Computed values

Compound, Symmetry, System, Theory, Remark, Result
RbBeI3, C2/m, "Te substituting for I (3-fold site), 1 in 18", DFT-PBEsol, -, substitution energy 1.90 eV
In2Ga2STe3, R3m, "neutral point defect Te_{In} (next to 3 S and 3 Te), 32-atom supercell, elemental reference states", DFT-r2SCAN, doubtful, formation energy 1.25 eV